When Bi2 Mg1 Sn2 (space group Cmc21, #36) is calculated with PET-MAD-S 1.6 (machine-learned potential) (remark: doubtful; without LO-TO splitting), the maximum zone-center phonon frequency (no LO-TO splitting) is 168 cm⁻¹.

We ran MACE-MPA-0 (machine-learned potential) on NaLiSe (space group Cmme) (remark: without LO-TO splitting) and found that its maximum zone-center phonon frequency (no LO-TO splitting) is 509 cm⁻¹.

We ran PET-MAD-S 1.6 (machine-learned potential) on Au8 Ba2 Bi3 Sb1 (space group Pm, #6) (remark: doubtful: it relaxed to a cell whose proportions differ from the given one's by over 8%; without LO-TO splitting) and found that its maximum zone-center phonon frequency (no LO-TO splitting) is 141 cm⁻¹.

We ran SOGGA11 on Al2 N4 Sn1 Zn1 (space group Pm, #6) (remark: without LO-TO splitting) and found that its maximum zone-center phonon frequency (no LO-TO splitting) is 734 cm⁻¹.

We ran MACE-MPA-0 (machine-learned potential) on CoAu2Cu3Sn6 (space group P3m1) (remark: without LO-TO splitting) and found that its maximum zone-center phonon frequency (no LO-TO splitting) is 203 cm⁻¹.

When Ge1 Se1 Te1 (space group Immm, #71) is calculated with rVV10 (remark: without LO-TO splitting), the maximum zone-center phonon frequency (no LO-TO splitting) is 256 cm⁻¹.

We ran PET-MAD-S 1.6 (machine-learned potential) on Hg1 Pb2 Te4 Zn1 (space group Cmmm, #65) (remark: without LO-TO splitting) and found that its maximum zone-center phonon frequency (no LO-TO splitting) is 219 cm⁻¹.

We ran SG4 on Cu2 Sc3 Zn1 (space group P4/mmm, #123) (remark: without LO-TO splitting) and found that its maximum zone-center phonon frequency (no LO-TO splitting) is 234 cm⁻¹.